With HSE06, we obtain for CsLaP4O12 in P21 an electronic part of the relative permittivity (εel) of 2.37, a RI of 1.54, a Δn of 0.006, a R (below Eg) of 0.045 and an optical polarizability of 22.2 Å³ per formula unit.
With r2SCAN and r2SCAN+rVV10, we obtain for CdAlSbTe in R3m an electronic part of the relative permittivity (εel) of 8.96, a phonon contribution to the static permittivity of 2.24, a RI of 2.99, a Δn of 0.060, a R (below Eg) of 0.249 and an optical polarizability of 21.9 Å³ per formula unit.
With HSE06, we obtain for SrHfF6 in P21/c an electronic part of the relative permittivity (εel) of 2.06, a RI of 1.43, a Δn of 0.022, a R (below Eg) of 0.032 and an optical polarizability of 7.96 Å³ per formula unit.
Calculations on K4BaSi3O9 in Ama2 with HSE06 yield an electronic part of the relative permittivity (εel) of 2.50, a RI of 1.58, a Δn of 0.004, a R (below Eg) of 0.051 and an optical polarizability of 21.6 Å³ per formula unit.
With r2SCAN and r2SCAN+rVV10, we obtain for AgC5O3NH4S in C2 an electronic part of the relative permittivity (εel) of 3.20, a RI of 1.79, a Δn of 0.287, a R (below Eg) of 0.080, an optical polarizability of 15.8 Å³ per formula unit and a frequency of the highest polar LO mode of 3214 cm-1.
Calculations on Ge3O4 in P42/mbc with r2SCAN yield an electronic part of the relative permittivity (εel) of 4.81, a phonon contribution to the static permittivity of 9.69, a RI of 2.19, a Δn of 0.045, a R (below Eg) of 0.140 and an optical polarizability of 12.2 Å³ per formula unit.
Experiment gives MnCO3 (R-3c) a refractive index of 1.738 (calcite type, geometric mean of ordinary (twice) and extraordinary indices) and a size of the birefringence of 0.218 (rhodochrosite, at 589 nm). Calculations on rhodochrosite (MnCO3) in R-3c with HSE06 yield an electronic part of the relative permittivity (εel) of 3.05, a RI of 1.75, a Δn of 0.205, a R (below Eg) of 0.074 and an optical polarizability of 5.01 Å³ per formula unit.
Calculations on tetradymite (Bi2Te2S) with r2SCAN and r2SCAN+rVV10 yield an electronic part of the relative permittivity (εel) of 17.8, a phonon contribution to the static permittivity of 42.2, a RI of 4.22, a Δn of 0.953, a R (below Eg) of 0.380 and an optical polarizability of 32.3 Å³ per formula unit.
With r2SCAN and r2SCAN+rVV10, we obtain for GaAl2Te3 in C2/m an electronic part of the relative permittivity (εel) of 7.47, a phonon contribution to the static permittivity of 1.75, a RI of 2.73, a Δn of 0.343, a R (below Eg) of 0.215 and an optical polarizability of 30.5 Å³ per formula unit.
With HSE06, we obtain for La3CoSiS7 in P63 an electronic part of the relative permittivity (εel) of 6.32, a RI of 2.51, a Δn of 0.018, a R (below Eg) of 0.186 and an optical polarizability of 40.7 Å³ per formula unit.
Calculations on BaAl4O7 in C2/c with HSE06 yield an electronic part of the relative permittivity (εel) of 2.64, a RI of 1.63, a Δn of 0.034, a R (below Eg) of 0.057 and an optical polarizability of 14.0 Å³ per formula unit.
With HSE06, we obtain for BaMgBiF in P4/nmm an electronic part of the relative permittivity (εel) of 7.23, a RI of 2.69, a Δn of 0.510, a R (below Eg) of 0.210 and an optical polarizability of 17.0 Å³ per formula unit.
With HSE06, we obtain for Sr2PrSbO6 in P21/c an electronic part of the relative permittivity (εel) of 3.63, a RI of 1.90, a Δn of 0.012, a R (below Eg) of 0.097 and an optical polarizability of 16.7 Å³ per formula unit.
Calculations on C4H6FKN2O6S in P-1 with HSE06 yield an electronic part of the relative permittivity (εel) of 2.40, a RI of 1.55, a Δn of 0.121, a R (below Eg) of 0.047 and an optical polarizability of 16.1 Å³ per formula unit.
With r2SCAN and r2SCAN+rVV10, we obtain for HfZrS6 in Pm an electronic part of the relative permittivity (εel) of 6.89, a phonon contribution to the static permittivity of 3.19, a RI of 2.62, a Δn of 0.536, a R (below Eg) of 0.201 and an optical polarizability of 26.2 Å³ per formula unit.
Calculations on natisite-type Li2VSiO5 with r2SCAN+U and HSE06 yield an electronic part of the relative permittivity (εel) of 3.19, a phonon contribution to the static permittivity of 8.60, a RI of 1.78, a Δn of 0.044, a R (below Eg) of 0.079 and an optical polarizability of 9.01 Å³ per formula unit.